First-principles data

We ran PBE0-D3(BJ)//ωB97X-D3(BJ) on the gas-phase dissociative ionization e⁻ + GaMe(vinyl) → GaMe + C2H3⁺ + 2 e⁻ (remark: not checked against measurements) and found that its thermochemical threshold at 0 K is 10.48 eV.
When the gas-phase dissociative ionization e⁻ + Si(tBu)Cl2 → Si(tBu)Cl⁺ + Cl + 2 e⁻ is calculated with PBE0-D3(BJ)//ωB97X-D3(BJ) (remark: not checked against measurements), the thermochemical threshold at 0 K is 11.42 eV.
We ran B2GP-PLYP-D3(BJ)//ωB97X-D3(BJ) on the gas-phase dissociative ionization e⁻ + Al(iBu) → Al⁺ + iBu + 2 e⁻ (remark: not checked against measurements) and found that its thermochemical threshold at 0 K is 8.64 eV.
When the gas-phase ion-pair formation e⁻ + InMeBr → InMe⁺ + Br⁻ + e⁻ is calculated with PBE0-D3(BJ)//ωB97X-D3(BJ) (remark: not checked against measurements), the thermochemical threshold at 0 K is 6.39 eV.
We ran r²SCAN-D4//ωB97X-D3(BJ) on the gas-phase dissociative ionization e⁻ + ZnH(NEtMe) → ZnH + NEtMe⁺ (rearranged) + 2 e⁻ (remark: not checked against measurements) and found that its thermochemical threshold at 0 K is 8.17 eV.
When the gas-phase dissociative electron attachment e⁻ + OsOCl3 → OsOCl2⁻ + Cl is calculated with PBE0-D3(BJ)//ωB97X-D3(BJ) (remark: not checked against measurements), the thermochemical threshold at 0 K is 0.32 eV.
We ran r²SCAN-D4//ωB97X-D3(BJ) on the gas-phase dissociative electron attachment e⁻ + SiH2(NMe3) → SiH2⁻ + NMe3 (remark: not checked against measurements) and found that its thermochemical threshold at 0 K is 0.11 eV.
When dissociative ionization of gas-phase VBr3 by electron impact to give VBr2⁺ + Br + 2e⁻ is calculated with r²SCAN-D4//ωB97X-D3(BJ) (remark: not checked against measurements), the thermochemical threshold at 0 K is 11.72 eV.
We ran CCSD(T)//ωB97X-D3(BJ) on the gas-phase dissociative electron attachment e⁻ + nBuOH → CH2CH2OH⁻ + C2H5 (parent molecule: 1-butanol) (remark: not checked against measurements) and found that its thermochemical threshold at 0 K is 3.10 eV.
When the gas-phase ion-pair dissociation e⁻ + WSF3 → WF3⁺ + S⁻ + e⁻ is calculated with CCSD(T)//ωB97X-D3(BJ) (remark: not checked against measurements; some of this molecule's thresholds have a large triples correction; a ground state's spin is unsure), the thermochemical threshold at 0 K is 11.39 eV.
We ran CCSD(T)//ωB97X-D3(BJ) on neutral loss of CO on electron ionization of gaseous W(CO)2(N2) (products: W(CO)(N2)⁺ + CO + 2 e⁻) (remark: not checked against measurements; a large triples correction) and found that its thermochemical threshold at 0 K is 9.16 eV.
When dissociative ionization of gas-phase TaCl2(NH2) by electron impact to give TaCl(NH2)⁺ + Cl + 2e⁻ is calculated with PBE0-D3(BJ)//ωB97X-D3(BJ) (remark: not checked against measurements; a ground state's spin is unsure), the thermochemical threshold at 0 K is 11.96 eV.
We ran ωB97M-V//ωB97X-D3(BJ) on Cl⁺ fragment ion production via e⁻ + ZrCl(OH)2 → Zr(OH)2 + Cl⁺ + 2e⁻ in the gas phase (remark: not checked against measurements; a ground state's spin is unsure) and found that its thermochemical threshold at 0 K is 18.50 eV.
When electron-impact dissociative attachment of WO(NH2) gas forming W(NH2) and O⁻ is calculated with r²SCAN-D4//ωB97X-D3(BJ) (remark: not checked against measurements; a ground state's spin is unsure), the thermochemical threshold at 0 K is 6.38 eV.
We ran r²SCAN-D4//ωB97X-D3(BJ) on the gas-phase dissociative electron attachment e⁻ + BH2(tBu) → BH2 + tBu⁻ (remark: not checked against measurements) and found that its thermochemical threshold at 0 K is 3.92 eV.
When the gas-phase dissociative electron attachment e⁻ + MoCpCl(CO)3 → MoCl(CO)3⁻ + Cp is calculated with ωB97M-V//ωB97X-D3(BJ) (remark: not checked against measurements), the thermochemical threshold at 0 K is 0.23 eV.
When the gas-phase dissociative ionization e⁻ + ZnH(SH) → ZnH⁺ + SH + 2 e⁻ is calculated with ωB97M-V//ωB97X-D3(BJ) (remark: not checked against measurements), the thermochemical threshold at 0 K is 11.50 eV.
We ran B2GP-PLYP-D3(BJ)//ωB97X-D3(BJ) on electron-impact dissociative attachment of WO2 gas forming WO and O⁻ (remark: not checked against measurements; a ground state's spin is unsure) and found that its thermochemical threshold at 0 K is 5.51 eV.
We ran CCSD(T)//ωB97X-D3(BJ) on the gas-phase dissociative electron attachment e⁻ + InMe(OiPr) → InMe⁻ + OiPr (remark: not checked against measurements) and found that its thermochemical threshold at 0 K is 1.82 eV.
When the dissociative attachment process e + GaCl2(PH3) → Cl + GaCl(PH3)⁻ in the gas phase is calculated with B2GP-PLYP-D3(BJ)//ωB97X-D3(BJ) (remark: not checked against measurements), the thermochemical threshold at 0 K is 2.18 eV.
We ran ωB97M-V//ωB97X-D3(BJ) on the gas-phase ion-pair formation e⁻ + RuHCl2 → RuHCl⁺ + Cl⁻ + e⁻ (remark: not checked against measurements) and found that its thermochemical threshold at 0 K is 8.70 eV.
When electron-impact cracking of CF2=CH gas to F⁺ + C2HF + 2e⁻ (parent molecule: 2,2-difluorovinyl radical) is calculated with ωB97M-V//ωB97X-D3(BJ) (remark: not checked against measurements), the thermochemical threshold at 0 K is 20.16 eV.
We ran r²SCAN-D4//ωB97X-D3(BJ) on the gas-phase ion-pair formation e⁻ + RhH(chd) → Rh(chd)⁺ + H⁻ + e⁻ (chd: 1,3-cyclohexadiene) (remark: not checked against measurements) and found that its thermochemical threshold at 0 K is 8.15 eV.
When the gas-phase dissociative electron attachment e⁻ + AsH2Me → AsH2 + CH3⁻ is calculated with ωB97M-V//ωB97X-D3(BJ) (remark: not checked against measurements), the thermochemical threshold at 0 K is 2.59 eV.
When the gas-phase ion-pair formation e⁻ + Sn(O)Me → SnO⁻ + CH3⁺ + e⁻ is calculated with r²SCAN-D4//ωB97X-D3(BJ) (remark: not checked against measurements), the thermochemical threshold at 0 K is 10.00 eV.
When the dissociative attachment process e + Ta(O)H → H + TaO⁻ in the gas phase is calculated with CCSD(T)//ωB97X-D3(BJ) (remark: not checked against measurements; a ground state's spin is unsure), the thermochemical threshold at 0 K is 1.51 eV.
When the gas-phase dissociative ionization e⁻ + TiCl3(SMe) → TiCl3⁺ + SMe + 2 e⁻ is calculated with PBE0-D3(BJ)//ωB97X-D3(BJ) (remark: not checked against measurements), the thermochemical threshold at 0 K is 11.59 eV.
When the dissociative attachment process e + PtOCl → Cl + PtO⁻ in the gas phase is calculated with CCSD(T)//ωB97X-D3(BJ) (remark: not checked against measurements; some of this molecule's thresholds have a large triples correction; a ground state's spin is unsure), the thermochemical threshold at 0 K is 1.10 eV.
When electron-impact dissociative attachment of ReO3H gas forming ReO3 and H⁻ is calculated with CCSD(T)//ωB97X-D3(BJ) (remark: not checked against measurements; some of this molecule's thresholds have a large triples correction), the thermochemical threshold at 0 K is 2.74 eV.
When the gas-phase dissociative ionization e⁻ + SiH2(NH2) → SiH(NH2) + H⁺ + 2 e⁻ is calculated with r²SCAN-D4//ωB97X-D3(BJ) (remark: not checked against measurements), the thermochemical threshold at 0 K is 16.01 eV.
We ran CCSD(T)//ωB97X-D3(BJ) on the gas-phase dissociative electron attachment e⁻ + Zn(allyl)Me → Zn(allyl)⁻ + CH3 (remark: not checked against measurements) and found that its thermochemical threshold at 0 K is 1.93 eV.
We ran PBE0-D3(BJ)//ωB97X-D3(BJ) on the gas-phase ion-pair dissociation e⁻ + SiHClBrI → SiClBrI⁺ + H⁻ + e⁻ (remark: not checked against measurements) and found that its thermochemical threshold at 0 K is 10.52 eV.